Compound, Symmetry, Method, Result
Ag4Au5In, P4/mmm, r²SCAN, g(EF) 0.32 per eV per atom
Ra(OH)Cl·2H2O, P4/nmm, r2SCAN+rVV10, electron density-of-states effective mass 0.38 m_0; Nc at 300 K 6e+18 cm^-3; energy of the next conduction band above the lowest one 0.10 eV; hole effective mass mh* 6.5 m_0; density of states effective mass of holes 9.5 m_0; effective density of states for holes at T = 300 K 7.3e+20 cm^-3
Ba2Cu3F14Zn, C2/c, r²SCAN, size of the Zn NMR quadrupolar coupling CQ 12.4 MHz; highest ν_NQR(Zn) 3.48 MHz
Br4I2TeTl2, I4/m, r2SCAN+rVV10 shifted to the HSE06 gap, long-wavelength refractive index 2.58; ion-clamped dielectric constant 6.65; RI at 589 nm 2.95; birefringence in the long-wavelength limit 0.220; refractive-index anisotropy at 589 nm 0.512; lowest photon energy with direct absorption coefficient α_dir ≥ 1 μm⁻¹ 2.61 eV